Simulation summary

Calculations on Sr2Ca4La in P3m1 with MACE-MPA-0 (machine-learned potential) yield a single-crystal elastic constant C44 of 7.09 GPa, an isotropic Poisson ratio (VRH) of 0.293, a polycrystalline longitudinal elastic wave velocity v_l of 3.392 km/s, a polycrystalline shear wave velocity of 1.834 km/s and a Debye temperature derived from elastic moduli of 171.9 K.